Simulation summary

| Compound | Space group | System | Functional | Remark | Result |
|---|---|---|---|---|---|
| Mg2CoBr6 | P-31m | atomically thin sheet, 1L | vdW-DF2 | - | ionization energy 6.28 eV |
| NbVO5 | P-1 | - | r2SCAN | - | V/N 13.0 Å³ per atom |
| TaRh(100) surface | Pmma | 20.4 Å thick film | SevenNet-0 (machine-learned potential) | - | γ_surf 1.72 J m-2 |
| HfTiTa2Ge2 | I4mm | Nb(Ta) defect, sublattice concentration 1/10 | r2SCAN | - | substitution energy E_sub -0.18 eV |
| Cr4GeSe8 | F-43m | neutral V(Se) defect (3-fold site), 26-atom cell, μi = μi(pure element) | LDA | doubtful: it includes the strain energy of another functional's geometry | ΔEf 2.14 eV |
| Co6CuAg2Al6 | Fmmm | - | r2SCAN | - | total magnetic moment per atom 0.54 μB/atom |
| Ba2NiCu(11-20) surface | R3m | 6.4 Å thick film | r²SCAN+rVV10 | - | γ_surf 0.62 J m-2 |
| Ti2NbC2N | I4mm | neutral C(i) defect, 30-atom cell, μi = μi(pure element) | PBEsol | - | ΔEf 4.41 eV |
| ZrPdIn2 | - | (001) thin film, approximately 10 Å thick, indexed in the ordered unit cell, with Tl on the outermost In sites | HSE06 | - | calculated Eg 0.00 eV |
| double perovskite La2NiTiO6(010) surface | - | 11.1 Å thick film | r2SCAN | - | total magnetic moment per atom 0.20 μB/atom |
| cadmium tin phosphide chalcopyrite | - | Ag(Cd) defect, sublattice concentration 1/8 | r2SCAN | - | substitution energy E_sub 1.36 eV |
| Ni3GeSi2(001) surface | P21/m | 7.9 Å thick film | PBEsol | - | density of states N(E) averaged over approximately EF ± 0.2 eV 0.473 states/eV per atom |
| VAl2 | Fddd | - | optPBE-vdW | - | density of states N(E) averaged over approximately EF ± 0.4 eV 0.670 states/eV per atom |
| MgCd2S2Se(100) surface | Imm2 | 4.1 Å thick film | HISS | - | electron affinity χ 3.24 eV |
| Ca8Mg2Rh | C2/m | - | PBEsol | - | E_form -0.09 eV per atom |
| ZrMoSe4 | Cm | atomically thin sheet, 2 layers thick | r²SCAN+D3(BJ) | doubtful | ionization energy 5.98 eV |
| RbFeS2O8 | P-3 | neutral V(O) defect (4-fold site), 36-atom cell, μi = μi(pure element) | r2SCAN | not the ground state | ΔEf 2.70 eV |
| GaPOS3 | P1 | Cl(O) defect, 16.7% Cl substitution | HSE06 | - | a 5.434 Å; unit cell dimension b 5.654 Å; cell length c 5.706 Å; mean nearest-neighbor distance dNN of the dopant site 2.194 Å; ΔV/V (per-atom volumes) 2.850 % |
| Ti2Cr2C3N(11-20) surface | R-3m | 7.3 Å thick film | HISS | - | density of states N(E) averaged over approximately EF ± 0.2 eV 0.172 states/eV per atom |
| Cu2Ru3O8 | C2/m | (100) surface, 14.1 Å film | r2SCAN | - | work function Φ 5.41 eV |
| SiBiSe3 | R-3 | Al(Si) defect, sublattice concentration 1/6 | HSE06+D3(BJ) | - | calculated largest eigenvalue gap in the neighborhood of the Fermi level 0.865 eV; calculated energy separation between the highest filled and lowest empty states 0.000 eV |
| SnPt4Se10 | P-3m1 | - | r²SCAN+rVV10 | - | density of states N(E) averaged over approximately EF ± 0.4 eV 0.176 states/eV per atom |
| rock-salt TiN | Fm-3m | Al substituting for Ti, 1 in 16 | r2SCAN | - | a 4.229 Å; mean dopant–neighbour distance over the 6 closest atoms 2.045 Å; ΔV/V (per-atom volumes) -0.728 % |
| strontium metavanadate(001) surface | C2/c | 8.4 Å thick film | PBEsol+U | doubtful: it includes the strain energy of another functional's geometry | γ_surf 0.54 J m-2 |
| Fe2CoGaC | P2/m | B(C) defect, sublattice concentration 1/6 | r2SCAN | - | substitution energy E_sub 0.03 eV |
| Ta3Au2 | I4/mmm | - | PET-MAD-S 1.6 (machine-learned potential) | - | E_form -0.17 eV per atom |
| Pb2Sn2S3Se | P4mm | neutral Se(S) defect (site 1 of 3), 32-atom cell, μi = μi(pure element) | LDA | - | ΔEf 0.13 eV |
| Ru2PtGa3 | P4/mmm | Mn(Ru) defect, sublattice concentration 1/8 | PBEsol | - | substitution energy E_sub 0.59 eV |
| Hf3Co4Ge2Si2 | C2/m | vanadium substituting for Hf (6-fold site), sublattice concentration 1/9 | MACE-MPA-0 (machine-learned potential) | - | substitution energy E_sub 1.56 eV |
| lutetium niobate | C2/m | - | HSE06 | - | V/N 14.8 Å³ per atom |
| Li3LaAu4 | C2/m | - | PBEsol | - | a 7.750 Å; unit cell dimension b 4.452 Å; cell length c 8.895 Å; calculated density 10.72 g cm⁻³; avg. NN distance rNN 2.681 Å; average distance d_avg from Au to the 10 nearest atoms 2.853 Å |
| Ga2AlAs2Sb | Imm2 | - | SevenNet-0+D3(BJ) (machine-learned potential) | - | Hill-averaged shear modulus GH 21.07 GPa; Hill Young's modulus EH 56.44 GPa; ν (Hill average) 0.339; speed of sound (longitudinal, polycrystalline) 4.197 km s⁻¹; S-wave velocity of the polycrystalline material 2.070 km s⁻¹; Debye temperature ΘD from the average sound velocity 237.7 K |